Computed values

We ran PBE+U on Co<sub>2</sub>TiO<sub>5</sub> (Cmcm) and found that its V/N is 10.3 A^3/atom.